Q: What does r2SCAN give for Ba2PbInTi2Nb2O12(100) surface (P-4m2, tetragonal)?
A: The surface formation energy is 0.93 J m-2.

Q: What does r2SCAN give for CaAg4Al8Si(113) surface (P4mm, tetragonal)?
A: The surface formation energy is 1.13 J m-2.

Task: estimate the r2SCAN result for SiS2(101) surface (I-4, tetragonal).
Answer: surface formation energy 0.20 J m-2

Q: What does r²SCAN+rVV10 give for (NH4)2K10NaZn6RhF28(001) surface (P1, triclinic)?
A: The surface formation energy is 0.32 J m-2.

Q: What does r²SCAN+rVV10 give for PaOs3B(10-11) surface (P6_3/mmc, hexagonal)?
A: The surface formation energy is 3.03 J m-2.

Task: estimate the r²SCAN+U result for Ni2Cr2Ge2O9(01-13) surface (P-3c1, trigonal) (remark: may be polar).
Answer: surface formation energy 1.67 J m-2

Task: estimate the r2SCAN result for LaNiN(102) surface (P4_2/mmc, tetragonal) (spin-restricted).
Answer: surface formation energy 1.23 J m-2

Q: What does r2SCAN give for Cr3Tc2C4(0001) surface (R3m, rhombohedral) (spin-restricted)?
A: The surface formation energy is 3.23 J m-2.

Task: estimate the PBEsol result for the (203) surface of Nb5TcNi2B6 (Cm) (no spin).
Answer: surface formation energy 3.46 J m-2

Task: estimate the r2SCAN result for Mg4B6O12S(111) surface (I-43m, cubic).
Answer: surface formation energy 1.41 J m-2

Task: estimate the r2SCAN result for ScSbO4(110) surface (I4_1md, tetragonal).
Answer: surface formation energy 1.30 J m-2

Task: estimate the r²SCAN+rVV10 result for TlI2(11-1) surface (P2_1/c, monoclinic) (remark: perhaps lowered by a distortion).
Answer: surface formation energy 0.19 J m-2